DFT results

[HSE06 ΔSCF on r²SCAN geometries] InGaZnO4 (space group P2/m, no. 10), tin–aluminum complex (Sn_In–Al_Ga), Ga and Zn ordered in rows, charge +1, on the In site with 6 O at 2.17 to 2.23 Å, atom: Sn with 6 O at 2.08 to 2.14 Å, part of the defect (remark: such values missed their lab check, which had only other elements): ΔEB(Sn 3d) relative to Sn_Ga (q = +1) = -0.32 eV
[LAK ΔSCF on r²SCAN geometries] amorphous mixed oxide of indium, gallium and zinc in the atomic proportions 4:2:3, O atom (neighbours Ga at 1.98 Å (which has 6 O), In at 2.06 Å (5 O), In at 2.09 Å (5 O); 3.71 Å from the defect) at an O vacancy holding one H (charge +1; as H on metal; the missing O was bonded to 1 In, 1 Ga and 2 Zn; nearest metals Zn at 1.9 Å, Zn at 2.0 Å, Ga at 2.9 Å, Ga at 3.0 Å and In at 3.7 Å) (remark: not checked against measurements; a learned potential made the glass; includes a lasting rearrangement of the glass; without the cell's charged background, about 0.2 eV higher per unit of positive charge): ΔEB(O 1s) with respect to the pristine-film O average = -0.24 eV
[HSE] Cu2O (space group Pn-3m, no. 224), substitutional zinc impurity at the copper site (Zn_Cu) (remark: this method missed its lab check): highest stable charge q = 1 e
[rev-vdW-DF2//r²SCAN+rVV10] otherwise bare Si(001)-(2×1), reaction Ga(CH3)2* → GaCH3* + CH3* (decomposition of an adsorbed fragment; the group's CH3 moves to a surface Si atom that is three or more bonds from its site, and its Ga atom bonds to a surface Si atom that is two bonds from its site) at the two atoms of one dimer (Si-Ga(CH3)2 and Si-CH3), surface cell area 2.36 nm² (remark: not checked against measurements): E_rxn to the product, at the best site located = -1.39 eV
[a mean-field microkinetic model on r²SCAN+rVV10//rev-vdW-DF2 (worse than guessing on published processes)] NbSi2 thermal ALD (substrate: Si-terminated NbSi2(10-12), pulse 1: Nb(N(CH3)2)5, pulse 2: Si2Cl6, pulse 3: H2), doses: 10 Pa for 2 s then 100 Pa for 10 s then 100 Pa for 10 s, with 5 s purges (remark: this model missed its lab check; growth from the precursor alone may be false; the model has no sink for the precursor's carbon, so any that stays limits growth; some by-products' volatility is assumed; saturation is unsure, as dense layers rebuild the surface; self-limited growth, off the film's composition, with solid NbC favoured): net Nb atom uptake per ALD cycle at 400 °C = 0.65 atoms/nm², net Si atom uptake per ALD cycle at 400 °C = 0.82 atoms/nm²
[r²SCAN+rVV10] bare TiN(100) surface, HfCl4 adsorbed on a full inhibitor layer of ethanol (bound by EtOH → C2H5O* + ½ H2; 6.7 per nm²), 1.78 nm² surface unit cell (remark: not checked against measurements): molecular E_ads, negative for exothermic adsorption = -0.38 eV
[HSE] V_O centre in the near-interface region of the SiO2/4H-SiC(11-20) system, 1.7 Å into the amorphous SiO2 from interface 2, at a site bonded to 2 Si, Fermi level at the VBM of 4H-SiC, against O2 molecules (remark: one site in one model; not checked against measurements): defect formation energy in charge state 0 = 5.52 eV, defect formation energy in charge state -1 = 8.98 eV
[r²SCAN-D4//ωB97X-D3(BJ)] the gas-phase ion-pair formation e⁻ + AsHMe → AsH⁻ + CH3⁺ + e⁻ (remark: not checked against measurements): thermochemical threshold Eth(0 K) = 11.47 eV
[PBE0-D3(BJ)//ωB97X-D3(BJ)] the gas-phase dissociative electron attachment e⁻ + SeCl(NCO) → Se(NCO)⁻ + Cl (remark: not checked against measurements): thermochemical threshold Eth(0 K) = 0.01 eV
[DD-RSH-CAM] ordered Ge0.25Si0.75 (space group P-4m2, no. 115), substitutional zirconium impurity at the germanium site (Zr_Ge), alloy with an ordered atomic arrangement: dNN(Zr–Si) at q = 0 = 2.53 Å, off-centre displacement of the Zr atom at charge 0 = 0.93 Å
[LAK on r²SCAN geometries] amorphous mixed oxide of indium, gallium and zinc in the atomic proportions 4:1:1, Ga atom (bonded to 4 O; 2.60 Å from the defect) at an O vacancy (charge +2; the missing O was bonded to 3 In and 1 Ga; nearest metals In at 2.2 Å, In at 2.4 Å, Ga at 2.6 Å, In at 2.8 Å and In at 3.8 Å) (remark: such values missed their lab check; a learned potential made the glass): ⁷¹Ga quadrupole coupling C_Q (eQV_zz/h) = 25.9 MHz
[r²SCAN+rVV10] amorphous TiO2 with 4.1 OH per nm², reaction C2H5O* + H2O → EtOH + OH* at a full inhibitor layer of ethanol (bound by EtOH + OH* → C2H5O* + H2O; 4.1 per nm²), 1.46 nm² cell (remark: one patch of a glass that a learned potential made): dTS(H–O) of the bond formed in the reaction = 1.19 Å, dTS(O–Ti) of the bond formed in the reaction = 2.12 Å, dTS(O–H) of the bond cleaved in the reaction = 1.23 Å, dTS(O–Ti) of the bond cleaved in the reaction = 2.10 Å, lower bound on the imaginary frequency along the reaction coordinate at the transition state = 932 cm^-1, zero-point correction to the activation energy measured from the separated reactants = 0.01 eV
[GGA-PBEsol] clean GaN(10-10), band of the antisymmetric Ga-N stretch of NH bonded to three Ga (mixed with the skeletal bend at NH bonded to three Ga; 2 modes per cell) at the reacting site after the step H2O(g) → OH* + H* (at two bonded surface atoms (bare Ga and bare N)), 1.3 nm² cell (remark: not checked against measurements; the product may have lower forms; less sure, as it couples to atoms that were held): IR intensity per cell with the field normal to the surface = 0.4 km/mol
[transition-state theory on ωB97M-V//PBE0-D3(BJ)] gas-phase reaction TaCl4(NEtMe) → TaCl4(NHMe) + C2H4 (remark: not checked against measurements): log10 k∞ (s⁻¹) at 200 °C = -15.4, log10 k∞ (s⁻¹) at 300 °C = -10.3, log10 k∞ (s⁻¹) at 400 °C = -6.6
[r²SCAN] Nb (remark: not checked against measurements; the phonons aren't converged): ρλ at constant λ = 3.96 ×10⁻¹⁶ Ω m²
[r²SCAN on HSE06 geometries] α-Al2O3 (space group R-3c, no. 167), vacancy–germanium complex (V_O–Ge_Al), charge -2, spin 1/2, about C1 symmetry, nucleus: O with 4 Al at 1.86 to 1.96 Å, 3.0 Å from the atom with the most spin (remark: in a test radical the isotropic part was over 25% off the all-electron value): ¹⁷O hyperfine coupling (Axx + Ayy + Azz)/3 = -24.7 MHz, A_dip(¹⁷O) (A∥ = A_iso + 2A_dip) = -2.50 MHz
[r²SCAN+rVV10] β-Si3N4(0001), surface coverage 6.0 NH2 nm⁻² and 6.0 NH nm⁻², reaction N-H* + SiH3(NSi2H6) → N-SiH2(NSi2H6)* + H2 (first ligand exchange), surface cell area 1.50 nm² (remark: this method missed its lab check on barriers; includes a rearrangement after desorption): max(Ej − Ei) over all states i and later states j of the reaction path, including the desorbed state = 1.18 eV
[RPBE//rev-vdW-DF2] CH3C(CH3)NH* → CH3C(CH3)N* + H* on the Si-terminated TaSi2(10-12) surface (remark: not checked against measurements): reaction energy relative to isolated adsorbed species, without coadsorbate interactions = -0.51 eV
[ωB97X-D3(BJ)] transition state of the gas-phase ligand exchange Pt(MeCp)(CH3)3 + Zn(C2H5)2 → Pt(C2H5)(MeCp)(CH3)2 + Zn(C2H5)(CH3), on the S = 0 spin surface: r(Zn–C) for the bond being formed = 2.61 Å, Zn–C Mayer bond order (forming bond) = 0.16
[r²SCAN] alpha-quartz SiO2 (space group P3_221, no. 154), hydrogen–vacancy complex (H_i–V_O), most stable geometry for each charge state (remark: not checked against measurements): minimum eigenvalue of the elastic dipole tensor P(q = -1), electron chemical potential at the VBM (positive for a defect that expands the host) = -3.7 eV, second-largest principal value of the elastic dipole tensor Pij at q = -1 with the Fermi level at the valence band edge (positive sign for expansion) = -2.2 eV, most positive principal value of the elastic dipole tensor for charge state -1, Fermi level pinned at the VBM (positive for an expansive defect) = 4.4 eV
[PBEsol on r²SCAN+rVV10 geometries] free-standing (110)-cut membrane of rutile-structured GeO2 (P42/mnm) comprising 4 cationic layers, 2×1 supercell, 5 H2O adsorbed on each surface per 36 Å² cell (remark: not checked against measurements; some molecules are loosely bound and turn easily; sensitive to the arrangement of H): absolute vacuum-level difference between the two surfaces = 0.00 eV
[r²SCAN-D4//PBE0-D3(BJ)] gas-phase reaction MoO2Br2 + H2 → MoO2HBr + HBr (remark: not checked against measurements): Δ‡H (one step, 298 K, from separated reactants) = 146.3 kJ mol⁻¹
[transition-state theory with Eckart tunneling on ωB97M-V//ωB97X-D3(BJ)] gas-phase protolysis Rh(acac)(cod) + N2H4 → Rh(NH2NH)(cod) + Hacac, Hacac: acetylacetone (enol), acac: acetylacetonate, cod: 1,5-cyclooctadiene (remark: this method missed its lab check on rates): log₁₀ reaction probability per collision (100 °C, high-pressure limit) = -15.3, log₁₀ reaction probability per collision (200 °C, high-pressure limit) = -13.3, log₁₀ reaction probability per collision (300 °C, high-pressure limit) = -11.9, log₁₀ reaction probability per collision (400 °C, high-pressure limit) = -10.9
[RPBE] SiC (space group P6_3mc, no. 186), 4H phase, stretched in the [2-1-13] direction, transverse and shear stresses relaxed (remark: not checked against measurements): engineering strain corresponding to the ideal tensile strength = 16.1 %